DFT-r2SCAN predicts that La3CuSn3 (C2/m) has a mean Bader basin volume (La) of 25.9 Å³, a mean Bader basin volume (Cu) of 19.4 Å³ and a mean Bader basin volume (Sn) of 34.8 Å³. r2SCAN+U+rVV10 shifted to the HSE06 gap gives HgMoCl6 (P-1) a refractive index at 589 nm (at 26° from b) of 2.10, a refractive index at 589 nm (at 41° from c) of 2.45 and a refractive index at 589 nm (at 34° from a) of 2.61. r2SCAN+rVV10 predicts that C16H20Cl2CuN8O6 (P-1) has a gap slope with pressure of -31.6 meV/GPa, a theoretical gap slope with log volume of 0.54 eV, a theoretical least direct gap slope with log volume of 0.52 eV and a hydrostatic bulk modulus of 17.1 GPa. DFT-HSE06 predicts that Mg5O(OH)8 (P-3m1) has a theoretical band gap of 5.83 eV.